Simulation summary

Task: estimate the r²SCAN+rVV10 result for tetragonal (P42/nmc) Hf0.5Zr0.5O2 with Ti on 9.38% of the cation sites (stress-free, one quasi-random Zr15Hf14Ti3O64 cell) (remark: the tetragonal cell is distorted, and is tetragonal only on average).
Answer: ρ 7.840 g/cm^3 and effective frequency of the polar phonons 214 1/cm

Task: estimate the rev-vdW-DF2 result for solid Ti(C15H27Si)2 (C15H27Si has SMILES Cc1c(C)c([Si](C)(C)C(C)(C)C)[c-](C)c1C) (molecular solid, space group P21/c, 2 f.u. per primitive cell, ordered approximation to the disordered crystal).
Answer: mass density 1.135 g/cm^3 and cell edge length parallel to the unique axis 8.408 angstrom

Q: What does rev-vdW-DF2 give for solid Zn(C14H24N)(C5Me5) (C14H24N has SMILES Cc1c(C)c(C)[c-](CCCN(C)C)c1C) (4 formula units per primitive cell of the P21/c molecular crystal)?
A: The mass density is 1.232 g/cm^3 and the cell edge length parallel to the unique axis is 16.371 angstrom.

Task: estimate the DFT-PBEsol result for randomly placed Si vacancies in PtSi (Pnma) (3.0 per 100 lattice sites, or 6% of the Si sites) (remark: the perfect host distorts too).
Answer: mass density 12.6 g/cm^3 and ΔV/V_0 vs. the defect-free crystal with equal site count (uncertainty ≥ 0.5 percentage points) -2.0 %